Relaxed structures from a DFT study of a neutral Pb atom on Si's site in clean Si(001)-2×1, calculated in a cell of four dimers

They can include metastable forms and reference structures, such as a clean host or a free molecule. Learned potentials proposed many of the starting structures, and made any amorphous part.

A slab (H16PbSi111), relaxed in r2SCAN+rVV10 with the first 32 atoms held:
128
Lattice="10.8716 0 0 0 10.8716 0 0 0 32.5" pbc="T T F"
H 3.276 0.558 6
H 8.711 0.558 6
H 4.878 2.16 6
H 10.314 2.16 6
H 0.558 3.276 6
H 5.994 3.276 6
H 2.16 4.878 6
H 7.596 4.878 6
H 3.276 5.994 6
H 8.711 5.994 6
H 4.878 7.596 6
H 10.314 7.596 6
H 0.558 8.711 6
H 5.994 8.711 6
H 2.16 10.314 6
H 7.596 10.314 6
Si 4.077 1.359 6.968
Si 9.513 1.359 6.968
Si 1.359 4.077 6.968
Si 6.795 4.077 6.968
Si 4.077 6.795 6.968
Si 9.513 6.795 6.968
Si 1.359 9.513 6.968
Si 6.795 9.513 6.968
Si 0 0 8.327
Si 5.436 0 8.327
Si 2.718 2.718 8.327
Si 8.154 2.718 8.327
Si 0 5.436 8.327
Si 5.436 5.436 8.327
Si 2.718 8.154 8.327
Si 8.154 8.154 8.327
Si 1.359 1.359 9.68
Si 6.795 1.359 9.687
Si 4.077 4.077 9.687
Si 9.512 4.077 9.68
Si 1.359 6.795 9.687
Si 6.795 6.795 9.681
Si 4.077 9.512 9.68
Si 9.513 9.513 9.687
Si 2.718 0 11.035
Si 8.154 0 11.047
Si 0 2.718 11.035
Si 5.436 2.717 11.047
Si 2.717 5.436 11.047
Si 8.154 5.436 11.036
Si 0 8.154 11.047
Si 5.436 8.154 11.036
Si 4.072 1.353 12.4
Si 9.518 1.364 12.399
Si 1.353 4.072 12.4
Si 6.8 4.081 12.399
Si 4.081 6.8 12.399
Si 9.508 6.79 12.4
Si 1.364 9.518 12.399
Si 6.79 9.508 12.4
Si 0.005 0.005 13.758
Si 2.707 2.707 13.757
Si 8.166 2.728 13.758
Si 5.44 5.44 13.756
Si 10.866 5.43 13.759
Si 8.145 8.145 13.759
Si 2.728 8.165 13.758
Si 5.43 10.866 13.759
Si 1.356 1.355 15.14
Si 6.799 1.362 15.092
Si 4.072 4.072 15.093
Si 9.516 4.079 15.142
Si 1.362 6.799 15.092
Si 6.791 6.791 15.135
Si 4.079 9.516 15.142
Si 9.511 9.511 15.096
Si 8.153 0.001 16.444
Si 5.437 2.718 16.44
Si 2.718 5.437 16.44
Si 0.001 8.153 16.444
Si 2.717 0.001 16.51
Si 0.001 2.717 16.51
Si 8.15 5.436 16.506
Si 5.436 8.15 16.505
Si 9.485 1.339 17.837
Si 4.104 1.385 17.833
Si 1.385 4.104 17.833
Si 6.767 4.055 17.834
Si 4.055 6.767 17.834
Si 9.53 6.821 17.831
Si 1.339 9.485 17.837
Si 6.821 9.53 17.831
Si 5.459 0.013 19.184
Si 8.098 2.677 19.196
Si 2.782 2.782 19.189
Si 5.414 5.415 19.2
Si 0.014 5.459 19.185
Si 2.677 8.098 19.196
Si 8.2 8.2 19.199
Si 10.847 10.847 19.187
Si 1.383 1.383 20.414
Si 9.487 4.073 20.451
Si 6.808 6.809 20.458
Si 4.073 9.488 20.452
Si 6.773 1.334 20.64
Si 1.335 6.772 20.641
Si 4.102 4.103 20.673
Si 9.528 9.528 20.654
Si 2.716 0.008 21.75
Si 0.007 2.716 21.75
Si 8.145 5.44 21.81
Si 5.439 8.146 21.811
Si 10.87 8.144 22.043
Si 8.144 10.87 22.042
Si 5.435 2.692 22.054
Si 2.692 5.435 22.055
Si 3.922 1.348 23.299
Si 9.538 1.479 23.274
Si 1.349 3.921 23.299
Si 7.022 3.952 23.276
Si 9.367 6.831 23.342
Si 3.952 7.023 23.277
Si 6.833 9.366 23.343
Si 1.48 9.538 23.274
Si 0.709 0.709 24.011
Si 10.16 4.739 24.021
Si 4.743 10.161 24.023
Pb 6.128 6.128 24.466
Si 8.654 3.104 24.733
Si 3.106 8.657 24.734
Si 2.277 2.276 24.763
Si 8.023 8.021 24.929

A slab (H16PbSi111), relaxed in r2SCAN+rVV10 with the first 32 atoms held:
128
Lattice="10.8716 0 0 0 10.8716 0 0 0 32.5" pbc="T T F"
H 3.276 0.558 6
H 8.711 0.558 6
H 4.878 2.16 6
H 10.314 2.16 6
H 0.558 3.276 6
H 5.994 3.276 6
H 2.16 4.878 6
H 7.596 4.878 6
H 3.276 5.994 6
H 8.711 5.994 6
H 4.878 7.596 6
H 10.314 7.596 6
H 0.558 8.711 6
H 5.994 8.711 6
H 2.16 10.314 6
H 7.596 10.314 6
Si 4.077 1.359 6.968
Si 9.513 1.359 6.968
Si 1.359 4.077 6.968
Si 6.795 4.077 6.968
Si 4.077 6.795 6.968
Si 9.513 6.795 6.968
Si 1.359 9.513 6.968
Si 6.795 9.513 6.968
Si 0 0 8.327
Si 5.436 0 8.327
Si 2.718 2.718 8.327
Si 8.154 2.718 8.327
Si 0 5.436 8.327
Si 5.436 5.436 8.327
Si 2.718 8.154 8.327
Si 8.154 8.154 8.327
Si 1.359 1.359 9.68
Si 6.795 1.359 9.687
Si 4.077 4.077 9.687
Si 9.512 4.078 9.681
Si 1.359 6.795 9.687
Si 6.795 6.795 9.68
Si 4.077 9.512 9.681
Si 9.513 9.513 9.687
Si 2.718 0 11.035
Si 8.154 0 11.047
Si 0 2.718 11.035
Si 5.436 2.717 11.047
Si 2.717 5.436 11.047
Si 8.153 5.437 11.036
Si 0 8.154 11.047
Si 5.437 8.153 11.036
Si 4.071 1.354 12.4
Si 9.518 1.364 12.399
Si 1.354 4.071 12.4
Si 6.799 4.081 12.399
Si 4.081 6.799 12.399
Si 9.508 6.791 12.4
Si 1.364 9.518 12.399
Si 6.791 9.508 12.4
Si 0.011 0.011 13.757
Si 2.713 2.713 13.76
Si 8.159 2.724 13.758
Si 5.443 5.443 13.758
Si 10.861 5.425 13.757
Si 2.724 8.159 13.758
Si 8.151 8.151 13.76
Si 5.425 10.861 13.757
Si 1.362 1.362 15.14
Si 6.79 1.356 15.091
Si 4.078 4.078 15.099
Si 9.509 4.075 15.139
Si 1.356 6.79 15.091
Si 6.797 6.796 15.133
Si 4.075 9.509 15.139
Si 9.52 9.52 15.097
Si 8.153 0.007 16.442
Si 5.436 2.713 16.446
Si 2.713 5.436 16.446
Si 0.006 8.153 16.442
Si 2.72 0 16.508
Si 0.001 2.719 16.508
Si 8.15 5.437 16.503
Si 5.438 8.149 16.503
Si 9.485 1.344 17.836
Si 4.103 1.377 17.841
Si 1.377 4.103 17.84
Si 6.768 4.055 17.833
Si 4.056 6.768 17.833
Si 9.533 6.821 17.826
Si 1.344 9.485 17.835
Si 6.822 9.533 17.825
Si 5.493 0.035 19.191
Si 2.742 2.742 19.194
Si 8.132 2.714 19.2
Si 5.38 5.379 19.194
Si 0.035 5.492 19.192
Si 2.713 8.132 19.199
Si 8.176 8.176 19.186
Si 10.815 10.815 19.177
Si 1.332 1.336 20.42
Si 6.776 6.779 20.433
Si 9.511 4.126 20.472
Si 4.122 9.514 20.471
Si 6.815 1.373 20.637
Si 1.375 6.813 20.637
Si 9.496 9.494 20.646
Si 4.057 4.056 20.666
Si 2.711 -0.001 21.761
Si 10.866 2.715 21.762
Si 8.111 5.463 21.815
Si 5.458 8.115 21.814
Si 8.165 0.014 22.036
Si 5.444 2.697 22.043
Si 2.699 5.442 22.043
Si 0.016 8.163 22.036
Si 4.076 1.206 23.296
Si 9.684 1.333 23.309
Si 1.21 4.072 23.296
Si 6.808 4.155 23.315
Si 9.529 6.689 23.301
Si 4.161 6.801 23.317
Si 6.692 9.523 23.299
Si 1.339 9.68 23.305
Si 2.019 2.015 24.038
Si 8.877 3.391 23.983
Si 3.397 8.871 23.982
Si 7.582 7.576 24.175
Si 10.414 4.986 24.727
Si 4.99 10.409 24.725
Si 0.449 0.442 24.775
Pb 5.788 5.78 25.313

A slab (H16PbSi111), relaxed in r2SCAN+rVV10 with the first 32 atoms held:
128
Lattice="10.8716 0 0 0 10.8716 0 0 0 32.5" pbc="T T F"
H 3.276 0.558 6
H 8.711 0.558 6
H 4.878 2.16 6
H 10.314 2.16 6
H 0.558 3.276 6
H 5.994 3.276 6
H 2.16 4.878 6
H 7.596 4.878 6
H 3.276 5.994 6
H 8.711 5.994 6
H 4.878 7.596 6
H 10.314 7.596 6
H 0.558 8.711 6
H 5.994 8.711 6
H 2.16 10.314 6
H 7.596 10.314 6
Si 4.077 1.359 6.968
Si 9.513 1.359 6.968
Si 1.359 4.077 6.968
Si 6.795 4.077 6.968
Si 4.077 6.795 6.968
Si 9.513 6.795 6.968
Si 1.359 9.513 6.968
Si 6.795 9.513 6.968
Si 0 0 8.327
Si 5.436 0 8.327
Si 2.718 2.718 8.327
Si 8.154 2.718 8.327
Si 0 5.436 8.327
Si 5.436 5.436 8.327
Si 2.718 8.154 8.327
Si 8.154 8.154 8.327
Si 1.359 1.359 9.68
Si 6.795 1.359 9.687
Si 4.077 4.076 9.687
Si 9.511 4.078 9.681
Si 1.359 6.795 9.687
Si 6.795 6.795 9.68
Si 4.076 9.513 9.68
Si 9.513 9.512 9.687
Si 2.717 0 11.036
Si 8.154 0 11.047
Si 0 2.719 11.034
Si 5.435 2.716 11.048
Si 2.719 5.436 11.046
Si 8.152 5.437 11.039
Si 0.001 8.153 11.049
Si 5.437 8.155 11.033
Si 4.07 1.353 12.401
Si 9.519 1.364 12.398
Si 1.354 4.072 12.398
Si 6.796 4.081 12.401
Si 4.084 6.8 12.396
Si 9.509 6.79 12.403
Si 1.364 9.517 12.402
Si 6.79 9.508 12.398
Si 0.004 0.006 13.759
Si 2.704 2.707 13.758
Si 8.167 2.729 13.756
Si 5.436 5.441 13.759
Si 10.87 5.43 13.76
Si 8.143 8.146 13.758
Si 2.732 8.162 13.756
Si 5.431 10.865 13.758
Si 1.355 1.356 15.141
Si 6.797 1.365 15.089
Si 4.06 4.079 15.095
Si 9.518 4.078 15.141
Si 1.367 6.799 15.094
Si 6.795 6.787 15.136
Si 4.085 9.51 15.14
Si 9.505 9.514 15.096
Si 8.146 0.006 16.447
Si 5.438 2.731 16.429
Si 0.003 8.156 16.434
Si 10.867 2.713 16.514
Si 2.703 5.432 16.46
Si 8.162 5.44 16.508
Si 5.44 8.141 16.506
Si 2.722 10.869 16.501
Si 9.479 1.339 17.845
Si 4.111 1.389 17.81
Si 6.775 4.057 17.827
Si 4.06 6.759 17.84
Si 9.553 6.82 17.833
Si 1.336 9.487 17.826
Si 6.826 9.52 17.831
Si 1.357 4.099 17.858
Si 5.455 0.016 19.161
Si 8.094 2.683 19.204
Si 2.777 2.762 19.174
Si 5.44 5.417 19.203
Si 10.855 5.451 19.236
Si 2.66 8.09 19.179
Si 8.237 8.209 19.195
Si 10.847 10.846 19.187
Si 1.349 1.403 20.419
Si 6.822 6.853 20.446
Si 4.019 9.528 20.403
Si 9.389 4.116 20.518
Si 6.794 1.301 20.627
Si 4.108 4.083 20.634
Si 1.357 6.76 20.66
Si 9.565 9.522 20.678
Si 10.858 2.77 21.742
Si 5.428 8.229 21.714
Si 2.641 10.851 21.757
Si 8.07 5.526 21.923
Si 5.342 2.572 21.975
Si 2.767 5.428 22.038
Si 8.194 0.017 22.059
Si 0.039 8.127 22.084
Si 4.213 6.905 23.213
Si 3.863 1.297 23.278
Si 9.692 1.428 23.276
Si 1.39 3.937 23.268
Si 6.821 9.393 23.279
Si 9.408 6.826 23.381
Si 1.599 9.382 23.351
Pb 6.868 3.676 23.86
Si 0.868 0.6 23.987
Si 6.303 6.178 24.003
Si 4.745 10.139 24.008
Si 10.24 4.749 24.077
Si 2.298 2.287 24.769
Si 7.77 7.822 24.809
Si 3.284 8.481 24.752
Si 9.108 2.935 25.063

A slab (H16PbSi111), relaxed in r2SCAN+rVV10 with the first 32 atoms held:
128
Lattice="10.8716 0 0 0 10.8716 0 0 0 32.5" pbc="T T F"
H 3.276 0.558 6
H 8.711 0.558 6
H 4.878 2.16 6
H 10.314 2.16 6
H 0.558 3.276 6
H 5.994 3.276 6
H 2.16 4.878 6
H 7.596 4.878 6
H 3.276 5.994 6
H 8.711 5.994 6
H 4.878 7.596 6
H 10.314 7.596 6
H 0.558 8.711 6
H 5.994 8.711 6
H 2.16 10.314 6
H 7.596 10.314 6
Si 4.077 1.359 6.968
Si 9.513 1.359 6.968
Si 1.359 4.077 6.968
Si 6.795 4.077 6.968
Si 4.077 6.795 6.968
Si 9.513 6.795 6.968
Si 1.359 9.513 6.968
Si 6.795 9.513 6.968
Si 0 0 8.327
Si 5.436 0 8.327
Si 2.718 2.718 8.327
Si 8.154 2.718 8.327
Si 0 5.436 8.327
Si 5.436 5.436 8.327
Si 2.718 8.154 8.327
Si 8.154 8.154 8.327
Si 1.36 1.358 9.68
Si 6.794 1.359 9.687
Si 4.077 4.077 9.687
Si 9.513 4.078 9.68
Si 1.358 6.795 9.687
Si 6.796 6.793 9.681
Si 4.077 9.513 9.68
Si 9.512 9.513 9.687
Si 8.153 0.001 11.046
Si 0.001 2.719 11.033
Si 5.434 2.717 11.048
Si 2.718 5.437 11.047
Si 8.154 5.434 11.039
Si -0.001 8.154 11.049
Si 5.436 8.154 11.034
Si 2.718 10.87 11.036
Si 4.071 1.352 12.401
Si 9.518 1.366 12.396
Si 1.355 4.072 12.398
Si 6.799 4.079 12.401
Si 4.082 6.801 12.398
Si 9.508 6.791 12.403
Si 1.363 9.518 12.402
Si 6.79 9.507 12.398
Si 0.008 0.015 13.757
Si 2.712 2.713 13.758
Si 8.159 2.718 13.759
Si 5.447 5.449 13.756
Si 10.864 5.425 13.758
Si 2.724 8.157 13.759
Si 8.148 8.152 13.76
Si 5.425 10.858 13.758
Si 6.797 1.342 15.095
Si 1.356 1.367 15.14
Si 4.084 4.08 15.089
Si 9.505 4.077 15.136
Si 1.361 6.787 15.096
Si 6.796 6.801 15.141
Si 4.074 9.508 15.141
Si 9.516 9.521 15.094
Si 5.449 2.72 16.429
Si 2.724 5.428 16.447
Si 0.003 8.156 16.434
Si 2.715 0.004 16.501
Si 10.859 2.722 16.506
Si 8.157 5.445 16.508
Si 5.431 8.15 16.514
Si 8.15 10.856 16.461
Si 9.477 1.343 17.84
Si 4.107 1.393 17.81
Si 1.366 4.109 17.83
Si 6.775 4.057 17.827
Si 4.057 6.762 17.846
Si 9.538 6.835 17.833
Si 1.333 9.49 17.826
Si 6.817 9.51 17.859
Si 5.479 0.059 19.174
Si 2.734 2.737 19.16
Si 8.135 2.723 19.203
Si 5.401 5.376 19.204
Si 0.056 5.52 19.194
Si 2.692 8.13 19.187
Si 8.168 8.135 19.238
Si 10.808 10.813 19.178
Si 1.376 1.3 20.402
Si 9.573 4.104 20.445
Si 4.122 9.502 20.419
Si 6.835 6.668 20.522
Si 6.8 1.392 20.634
Si 4.018 4.077 20.627
Si 1.367 6.849 20.678
Si 9.477 9.511 20.659
Si 0.077 2.71 21.712
Si 5.489 8.139 21.743
Si 2.698 10.794 21.758
Si 8.249 5.349 21.927
Si 8.144 0.05 22.037
Si 5.289 2.626 21.976
Si 2.734 5.477 22.058
Si 10.844 8.195 22.084
Si 9.62 1.499 23.209
Si 4.014 1.146 23.278
Si 1.239 4.104 23.277
Si 4.144 6.975 23.276
Si 6.655 9.544 23.268
Si 9.545 6.693 23.382
Si 1.225 9.756 23.352
Pb 6.386 4.149 23.871
Si 1.984 2.027 24.007
Si 8.89 3.593 23.988
Si 3.314 9.024 23.986
Si 7.467 7.522 24.077
Si 0.322 0.57 24.752
Si 10.538 5.051 24.808
Si 5.003 10.451 24.768
Si 5.651 6.395 25.064

A slab (H16PbSi111), relaxed in r2SCAN+rVV10 with the first 32 atoms held:
128
Lattice="10.8716 0 0 0 10.8716 0 0 0 32.5" pbc="T T F"
H 3.276 0.558 6
H 8.711 0.558 6
H 4.878 2.16 6
H 10.314 2.16 6
H 0.558 3.276 6
H 5.994 3.276 6
H 2.16 4.878 6
H 7.596 4.878 6
H 3.276 5.994 6
H 8.711 5.994 6
H 4.878 7.596 6
H 10.314 7.596 6
H 0.558 8.711 6
H 5.994 8.711 6
H 2.16 10.314 6
H 7.596 10.314 6
Si 4.077 1.359 6.968
Si 9.513 1.359 6.968
Si 1.359 4.077 6.968
Si 6.795 4.077 6.968
Si 4.077 6.795 6.968
Si 9.513 6.795 6.968
Si 1.359 9.513 6.968
Si 6.795 9.513 6.968
Si 0 0 8.327
Si 5.436 0 8.327
Si 2.718 2.718 8.327
Si 8.154 2.718 8.327
Si 0 5.436 8.327
Si 5.436 5.436 8.327
Si 2.718 8.154 8.327
Si 8.154 8.154 8.327
Si 1.359 1.359 9.681
Si 6.796 1.358 9.686
Si 4.076 4.078 9.686
Si 9.512 4.077 9.681
Si 1.359 6.795 9.687
Si 6.795 6.795 9.681
Si 4.077 9.513 9.681
Si 9.513 9.513 9.687
Si 2.718 0 11.037
Si 8.154 0 11.048
Si 0 2.718 11.036
Si 5.436 2.718 11.042
Si 2.718 5.436 11.048
Si 8.154 5.436 11.037
Si 0 8.154 11.047
Si 5.436 8.154 11.036
Si 4.075 1.357 12.397
Si 9.518 1.363 12.401
Si 1.353 4.072 12.401
Si 6.797 4.079 12.397
Si 4.082 6.8 12.4
Si 9.508 6.791 12.4
Si 1.363 9.517 12.4
Si 6.79 9.508 12.4
Si 0.005 0.004 13.76
Si 2.711 2.709 13.756
Si 8.161 2.727 13.756
Si 5.44 5.437 13.756
Si 10.866 5.432 13.76
Si 8.144 8.144 13.759
Si 2.728 8.164 13.759
Si 5.432 10.87 13.756
Si 1.362 1.355 15.136
Si 6.801 1.359 15.097
Si 4.07 4.077 15.097
Si 9.51 4.081 15.136
Si 1.362 6.798 15.098
Si 6.793 6.785 15.135
Si 4.079 9.522 15.135
Si 9.509 9.509 15.098
Si 5.436 2.718 16.439
Si 0 8.154 16.448
Si 0 2.718 16.492
Si 2.715 5.438 16.453
Si 8.155 5.437 16.513
Si 5.436 8.154 16.489
Si 2.716 10.87 16.513
Si 8.156 10.869 16.453
Si 9.508 1.337 17.831
Si 4.104 1.385 17.832
Si 1.364 4.099 17.831
Si 6.768 4.051 17.832
Si 4.051 6.795 17.828
Si 9.541 6.82 17.844
Si 1.331 9.488 17.844
Si 6.821 9.513 17.828
Si 8.123 2.673 19.176
Si 2.749 2.762 19.176
Si 5.419 5.44 19.17
Si 0.018 5.458 19.213
Si 2.658 8.107 19.212
Si 8.214 8.2 19.212
Si 10.854 10.849 19.213
Si 5.453 10.867 19.17
Si 1.389 1.37 20.467
Si 9.482 4.067 20.467
Si 6.822 6.802 20.461
Si 4.049 9.506 20.461
Si 6.863 1.248 20.568
Si 4.009 4.187 20.568
Si 1.328 6.785 20.688
Si 9.544 9.522 20.688
Si -0.001 2.718 21.773
Si 8.174 5.461 21.836
Si 5.435 8.154 21.759
Si 2.696 10.847 21.836
Si 2.709 5.441 22.065
Si 0 8.154 22.094
Si 8.162 10.866 22.066
Pb 5.436 2.718 22.207
Si 9.532 1.504 23.305
Si 1.34 3.931 23.305
Si 4.142 6.897 23.293
Si 6.73 9.408 23.293
Si 9.359 6.856 23.362
Si 1.513 9.451 23.363
Si 3.734 1.267 23.55
Si 7.139 4.168 23.551
Si 0.679 0.643 24.087
Si 10.195 4.793 24.087
Si 6.227 6.203 24.143
Si 4.645 10.102 24.143
Si 7.726 7.849 24.79
Si 3.145 8.457 24.791
Si 2.106 2.291 24.901
Si 8.767 3.144 24.902

A slab (H16PbSi111), relaxed in r2SCAN+rVV10 with the first 32 atoms held:
128
Lattice="10.8716 0 0 0 10.8716 0 0 0 32.5" pbc="T T F"
H 3.276 0.558 6
H 8.711 0.558 6
H 4.878 2.16 6
H 10.314 2.16 6
H 0.558 3.276 6
H 5.994 3.276 6
H 2.16 4.878 6
H 7.596 4.878 6
H 3.276 5.994 6
H 8.711 5.994 6
H 4.878 7.596 6
H 10.314 7.596 6
H 0.558 8.711 6
H 5.994 8.711 6
H 2.16 10.314 6
H 7.596 10.314 6
Si 4.077 1.359 6.968
Si 9.513 1.359 6.968
Si 1.359 4.077 6.968
Si 6.795 4.077 6.968
Si 4.077 6.795 6.968
Si 9.513 6.795 6.968
Si 1.359 9.513 6.968
Si 6.795 9.513 6.968
Si 0 0 8.327
Si 5.436 0 8.327
Si 2.718 2.718 8.327
Si 8.154 2.718 8.327
Si 0 5.436 8.327
Si 5.436 5.436 8.327
Si 2.718 8.154 8.327
Si 8.154 8.154 8.327
Si 1.359 1.359 9.681
Si 6.796 1.358 9.686
Si 4.076 4.078 9.686
Si 9.513 4.077 9.681
Si 1.359 6.795 9.687
Si 6.795 6.794 9.681
Si 4.077 9.513 9.681
Si 9.513 9.513 9.687
Si 2.718 0 11.037
Si 8.154 0 11.048
Si 0 2.718 11.036
Si 5.436 2.718 11.042
Si 2.718 5.436 11.048
Si 8.153 5.436 11.037
Si 0 8.154 11.047
Si 5.436 8.154 11.036
Si 4.075 1.357 12.397
Si 9.518 1.364 12.4
Si 1.354 4.072 12.4
Si 6.797 4.079 12.397
Si 4.081 6.8 12.401
Si 9.509 6.79 12.4
Si 1.363 9.517 12.4
Si 6.79 9.507 12.401
Si 0.01 0.01 13.759
Si 2.717 2.714 13.756
Si 8.155 2.722 13.756
Si 5.445 5.443 13.756
Si 10.862 5.426 13.759
Si 8.15 8.148 13.76
Si 2.722 8.159 13.76
Si 5.427 10.864 13.756
Si 1.369 1.361 15.135
Si 6.795 1.352 15.097
Si 4.077 4.084 15.097
Si 9.503 4.075 15.135
Si 1.355 6.791 15.098
Si 6.799 6.792 15.136
Si 4.073 9.515 15.136
Si 9.516 9.516 15.098
Si 5.436 2.718 16.439
Si 0 8.154 16.448
Si 0 2.718 16.489
Si 2.716 5.439 16.453
Si 8.155 5.437 16.513
Si 5.436 8.154 16.492
Si 2.717 10.87 16.512
Si 8.156 10.869 16.453
Si 9.513 1.333 17.828
Si 4.103 1.386 17.831
Si 6.769 4.05 17.831
Si 1.359 4.103 17.828
Si 4.055 6.79 17.831
Si 9.537 6.823 17.844
Si 1.334 9.484 17.844
Si 6.817 9.517 17.831
Si 5.481 0.031 19.176
Si 2.713 2.735 19.17
Si 8.158 2.701 19.17
Si 5.391 5.404 19.176
Si 0.046 5.496 19.212
Si 2.695 8.136 19.213
Si 8.176 8.171 19.213
Si 10.826 10.812 19.212
Si 1.352 1.331 20.461
Si 9.519 4.105 20.461
Si 6.784 6.765 20.467
Si 4.087 9.544 20.466
Si 6.905 1.291 20.568
Si 3.967 4.145 20.568
Si 1.369 6.826 20.687
Si 9.503 9.481 20.688
Si -0.001 2.718 21.759
Si 8.179 5.458 21.836
Si 5.435 8.154 21.772
Si 2.692 10.851 21.837
Si 2.712 5.444 22.065
Si 0 8.154 22.094
Si 8.16 10.863 22.065
Pb 5.436 2.718 22.207
Si 9.616 1.424 23.293
Si 1.256 4.011 23.292
Si 4.223 6.814 23.305
Si 6.65 9.492 23.304
Si 9.575 6.64 23.363
Si 1.298 9.667 23.362
Si 3.987 1.015 23.551
Si 6.886 4.42 23.551
Si 1.951 1.925 24.141
Si 8.922 3.509 24.143
Si 7.512 7.475 24.087
Si 3.361 8.832 24.087
Si 0.305 0.428 24.79
Si 10.569 5.008 24.79
Si 5.862 6.049 24.902
Si 5.011 10.257 24.902

A slab (H16PbSi111), relaxed in r2SCAN+rVV10 with the first 32 atoms held:
128
Lattice="10.8716 0 0 0 10.8716 0 0 0 32.5" pbc="T T F"
H 3.276 0.558 6
H 8.711 0.558 6
H 4.878 2.16 6
H 10.314 2.16 6
H 0.558 3.276 6
H 5.994 3.276 6
H 2.16 4.878 6
H 7.596 4.878 6
H 3.276 5.994 6
H 8.711 5.994 6
H 4.878 7.596 6
H 10.314 7.596 6
H 0.558 8.711 6
H 5.994 8.711 6
H 2.16 10.314 6
H 7.596 10.314 6
Si 4.077 1.359 6.968
Si 9.513 1.359 6.968
Si 1.359 4.077 6.968
Si 6.795 4.077 6.968
Si 4.077 6.795 6.968
Si 9.513 6.795 6.968
Si 1.359 9.513 6.968
Si 6.795 9.513 6.968
Si 0 0 8.327
Si 5.436 0 8.327
Si 2.718 2.718 8.327
Si 8.154 2.718 8.327
Si 0 5.436 8.327
Si 5.436 5.436 8.327
Si 2.718 8.154 8.327
Si 8.154 8.154 8.327
Si 1.359 1.359 9.679
Si 6.795 1.359 9.689
Si 4.077 4.077 9.688
Si 9.513 4.075 9.679
Si 1.359 6.795 9.688
Si 6.794 6.796 9.678
Si 4.077 9.513 9.679
Si 9.513 9.512 9.689
Si 2.718 0 11.033
Si 8.154 0 11.05
Si 0.001 2.717 11.034
Si 2.718 5.436 11.05
Si 8.154 5.436 11.028
Si 5.435 8.155 11.034
Si 5.436 2.718 11.051
Si 0 8.153 11.051
Si 4.069 1.352 12.4
Si 9.52 1.364 12.401
Si 1.353 4.07 12.4
Si 6.803 4.088 12.397
Si 4.083 6.802 12.4
Si 9.504 6.784 12.397
Si 1.367 9.52 12.4
Si 6.787 9.508 12.401
Si 0.009 0.005 13.76
Si 2.705 2.705 13.76
Si 8.169 2.736 13.754
Si 5.445 5.445 13.757
Si 10.862 5.426 13.757
Si 8.139 8.136 13.754
Si 2.731 8.167 13.76
Si 5.427 10.866 13.76
Si 6.797 1.375 15.08
Si 4.077 4.075 15.084
Si 1.358 6.797 15.083
Si 9.51 9.498 15.08
Si 1.356 1.356 15.15
Si 9.519 4.077 15.15
Si 6.789 6.795 15.15
Si 4.081 9.515 15.15
Si 8.153 0.001 16.405
Si 5.437 2.725 16.438
Si 2.717 5.436 16.423
Si 10.87 8.147 16.438
Si 2.718 0 16.521
Si 0.002 2.715 16.528
Si 8.154 5.436 16.515
Si 5.435 8.156 16.528
Si 9.478 1.302 17.822
Si 4.11 1.392 17.835
Si 1.408 4.106 17.836
Si 6.767 4.056 17.84
Si 4.028 6.765 17.835
Si 9.541 6.815 17.839
Si 1.326 9.479 17.835
Si 6.83 9.569 17.822
Si 5.466 0.04 19.2
Si 8.075 2.62 19.171
Si 2.791 2.774 19.207
Si 5.393 5.413 19.193
Si 0.042 5.46 19.194
Si 2.646 8.097 19.206
Si 8.234 8.252 19.17
Si 10.842 10.831 19.2
Si 9.605 3.901 20.332
Si 6.697 6.978 20.328
Si 1.392 1.352 20.421
Si 4.039 9.523 20.421
Si 6.772 1.342 20.703
Si 4.109 4.095 20.7
Si 1.33 6.775 20.7
Si 9.539 9.527 20.703
Si 2.715 0.002 21.76
Si 0.043 2.659 21.768
Pb 8.148 5.44 21.837
Si 5.389 8.219 21.769
Si 8.155 -0.001 22.092
Si 5.419 2.701 22.135
Si 2.719 5.435 22.079
Si 0.021 8.168 22.135
Si 3.871 1.359 23.316
Si 9.538 1.493 23.326
Si 1.294 3.959 23.276
Si 4.148 6.907 23.274
Si 6.777 9.374 23.329
Si 1.57 9.507 23.319
Si 6.819 3.896 23.654
Si 9.497 6.968 23.652
Si 0.726 0.684 24.05
Si 4.718 10.182 24.049
Si 10.154 4.827 24.134
Si 6.16 6.038 24.131
Si 2.229 2.314 24.752
Si 3.215 8.552 24.753
Si 8.685 3.103 24.884
Si 7.631 7.762 24.884
